Q: What does LAK give for Fe3PtNi2 in P4/mmm?
A: The electronic density of states near the Fermi level (within about 0.2 eV) is 0.726 states/eV per atom, the DOS spin polarization near EF is -63.76 % and the largest single-site spin moment (m_max) is 3.225 μ_B.

Q: What does WC give for Hf2ZrTiSi4 in Pm (+1.6% biaxial strain in the (010) plane)?
A: The electronic density of states near the Fermi level (within about 0.2 eV) is 0.291 states/eV per atom.

Q: What does r²SCAN give for V₂Ti₂Si₃Ge in Pm (-2% uniaxial strain along [010])?
A: The electronic density of states near the Fermi level (within about 0.2 eV) is 0.624 states/eV per atom, the strain energy is 3.578 meV per atom and the uniaxial stress (+ tensile, − compressive) is -4.027 GPa.

Task: estimate the PW91 result for ZrSi₂CGe₂ in P3m1.
Answer: electronic density of states near the Fermi level (within about 0.2 eV) 0.467 states/eV per atom